Simulation summary

SCAN gives Ba$_4$AlInSn$_2$As$_2$ (Pm, No. 6) (remark: doubtful: it includes the strain energy of another functional's geometry) a ΔH$_{mix}$ relative to Ba$_2$AlSnAs (P21/m) and Ba$_2$InSnAs (P21/m) of 2.567 meV atom⁻¹.